## a-HfO₂ (6.7 OH/nm²), reaction O-H* + HfCp2Me2 → O-Hf(C5H5)Me2* + CpH (HfCp2Me2 = bis(cyclopentadienyl)dimethylhafnium) at a full inhibitor layer of butanethiol (bound by BuSH + OH* → C4H9S* + H2O; 3.3 per nm²), 1.19 nm² cell
r²SCAN+rVV10 results
remark: not checked against measurements; a surface atom is drawn up, over an unknown barrier; one patch of a glass that a learned potential made; the separated products may be too high
reaction energy to the fully separated products, referenced to the separated reactants: 1.01 eV

## gas-phase reaction Al(CH3CH(CH3)O)(N(CH3)2)2 → Al(CH3CH(CH3)O)(N(CH3)2) + N(CH3)2
a collision-limit estimate on PBE0-D3(BJ) with Lindemann falloff results
remark: not checked against measurements
upper-limit log10 k (k in s⁻¹) at 300 °C with 100 Pa of N₂ as bath gas: -12.6

## the gas-phase ion-pair formation e⁻ + SeO2(OH)2 → SeO(OH)2⁺ + O⁻ + e⁻
B2GP-PLYP-D3(BJ)//ωB97X-D3(BJ) results
remark: not checked against measurements
thermochemical reaction threshold ΔE(0 K): 11.66 eV

## cyclo[CH(CH₂CH₃)CH₂CH₂CH₂CH₂CH₂] surface species on molybdenum (110)
optB88-vdW//rev-vdW-DF2 results
remark: the same calculation in rev-vdW-DF2 missed its lab check on binding energies
Gibbs adsorption energy within the harmonic approximation at 200 °C and 10 Pa: 0.24 eV
Gibbs adsorption energy within the harmonic approximation at 300 °C and 10 Pa: 0.49 eV
Gibbs adsorption energy within the harmonic approximation at 400 °C and 10 Pa: 0.74 eV

## beta-N₄Si₃, Na(Si) defect, charge -3, no free-carrier scattering, 1e20 defects/cm³, averaged over directions
PBEsol (partly with r²SCAN force constants) + T-matrix and Boltzmann transport results
remark: the same calculation in r2SCAN missed its lab check on dopants that give free carriers; the defect's scattering is probably a little low; this method makes the pure crystal's conductivity far too high
κL (300 K, defect IFC perturbation only): 49.7 W m⁻¹ K⁻¹

## a-SiO₂ (4.1 OH/nm²), reaction [C2H3O2]* + HfCpCl3 → Cl* + [C2H3O2]Hf(C5H5)Cl2 (HfCpCl3 = trichloro(cyclopentadienyl)hafnium) at a full inhibitor layer of acetic acid (bound by AcOH + OH* → C2H3O2* + H2O; 3.4 per nm²), 1.45 nm² cell
r²SCAN+rVV10 results
remark: an unconfirmed saddle; one patch of a glass that a learned potential made; the slab has a lower form
Bader charge on the reacting Si atom in the transition state: 3.29 e
Bader charge on the reacting O atom in the transition state: -1.40 e
Bader charge on the reacting Hf atom in the transition state: 2.40 e
Bader charge on the reacting Cl atom in the transition state: -0.67 e

## wurtzite ZnO with 4.17% Sr on the cation sublattice, stress-free, one quasi-random Zn46Sr2O48 cell, single domain
PBEsol results
remark: not checked against measurements
piezoelectric tensor component e33: 1.27 C/m2
piezoelectric tensor component e31: -0.62 C/m2
piezoelectric tensor component e15: -0.49 C/m2
e31,eff of a substrate-clamped thin film: -1.30 C/m2

## dissociation of gas-phase MnCl⁺ into Mn⁺ and Cl
ωB97M-V//ωB97X-D3(BJ) results
remark: not checked against measurements
energy change on dissociation at 0 K: 3.13 eV

## hydroxylated monoclinic ZrO₂ (-111) facet with 4.5 μ-OH groups per nm², surface Zr atom (bonded to 6 O, and to O of the adsorbate; 1.3 Å below the adsorbate-free surface's top heavy atom) beside the adsorbed product of the step O-HfCl3* + H2O → O-HfCl2(OH)* + HCl (earlier: HfCl4 binds at O-H and loses Cl as HCl), coverage 0.75 per nm²
HSE06 ΔSCF on r²SCAN+rVV10 geometries results
remark: its lab check passed, but had no case like this; the product may have lower forms; less sure for a transition metal in a compound
Zr 3d5/2 BE shift from the substrate signal: 0.11 eV

## AlH₂Cl adsorbed at the Al-terminated γ-TiAl(110) surface
rev-vdW-DF2 results
remark: a bond is so stretched that an adsorbate may be little more than its pieces
ΔZPE of adsorption: 0.07 eV
net atoms-in-molecules (AIM) charge of the adsorbate: -1.36 e
ΔΦ_ads at an area of 1.37 nm² per adsorbate: 0.37 eV
highest harmonic wavenumber of the adsorbate: 1344 cm^-1

## nitrogen adatom on the clean RuO₂ (110) surface, coverage 0.85 per nm², reacted: NO (with O from the surface, on Ru)
vdW-DF2 results
remark: the same calculation in r2SCAN+rVV10 missed its lab check; other products may be lower
reactive adsorption energy from the gas (negative if exothermic): -4.09 eV

## amorphous indium gallium zinc oxide with an atomic ratio of In:Ga:Zn = 3:1:2, In atom (bonded to 5 O at 2.14 to 2.24 Å), defect-free, quenched sample 1
r²SCAN with semicore states results
remark: such values missed their lab check, which had only other elements; a learned potential made the glass
QCC C_Q for In-115: 253 MHz

## SiO₂ on (001)-oriented Si, Si dangling bond (backed by three Si, a model of the Pb1 centre) near the interface, 0.6 Å into the Si from interface 2, total charge 0, reaction: Si-H + HCl → Si-Cl + H2
r²SCAN + transition-state theory with a kT/h prefactor results
remark: one path at one site in one model; not checked against measurements
log10 of the zero-point-energy-corrected forward reaction frequency in Hz (s⁻¹) at 125 °C: 0.8
log10 of the zero-point-energy-corrected forward reaction frequency in Hz (s⁻¹) at 400 °C: 6.0
log10(k_reverse [s⁻¹]) at 125 °C, incl. ZPE: -8.1
log10(k_reverse [s⁻¹]) at 400 °C, incl. ZPE: 0.7

## arsenic-doped 3C-SiC (F-43m) with [As_C] = 7.6×10²⁰ cm⁻³ (1.56% of that sublattice), periodic array of neutral dopants, at the undoped r2SCAN lattice
r2SCAN results
remark: not checked against measurements
direction-averaged linear strain of the lattice at zero stress: 0.371 %
(Δa/a)/N_dopant: 4.91 Å3
theoretical change in Eg due only to the lattice strain from the dopants: 0.007 eV

## rhombohedral YOF in R-3m, S on O's site
r2SCAN results
nearest-neighbour distance dNN of S (neighbour: Y), charge -1: 2.50 Å
S off-site displacement, q = -1: 0.32 Å
nearest-neighbour distance dNN of S (neighbour: Y), charge -2: 2.51 Å
S off-site displacement, q = -2: 0.35 Å
nearest-neighbour distance dNN of S (neighbour: Y), charge -3: 2.53 Å
S off-site displacement, q = -3: 0.37 Å

## a-Al₂O₃ (7.2 OH/nm²), reaction O-H* + MoOCl4 → O-MoOCl3* + HCl at a full inhibitor layer of acetylacetone (enol) (bound by Hacac + OH* → C5H7O2* + H2O; 3.6 per nm²), less one molecule per cell,, 1.11 nm² cell, gas at 10 Pa
transition-state theory on rev-vdW-DF2//r²SCAN+rVV10 results
remark: not checked against measurements; from a constrained structure, not a true saddle; one patch of a glass that a learned potential made; the slab has a lower form; with estimated vibrations
common logarithm of the net per-site reaction rate in s⁻¹ at 250 °C, competition from other reactions ignored: 2.6
common logarithm of the net per-site reaction rate in s⁻¹ at 400 °C, competition from other reactions ignored: 1.9
common logarithm of the net per-site reaction rate in s⁻¹ at 550 °C, competition from other reactions ignored: 1.5